Computed values

| Compound | Space group | System | Functional | Result |
|---|---|---|---|---|
| Ba3Mg2ZnB3O9F3 | #146 | - | HSE06@PBE | calculated band gap E_g 5.67 eV |
| Fe2CoPdNi4 | C2/m | +1.5% uniaxial strain along [010] | PBE | electronic DOS in a window of about ±0.2 eV centered on the Fermi energy 0.766 states/eV per atom; DOS spin polarization near E_F -59.99 %; highest spin moment of any atom 2.910 Bohr magnetons; energy relative to the unstrained structure 1.183 meV atom⁻¹; longitudinal stress in uniaxial tension (+) or compression (−) 2.271 GPa |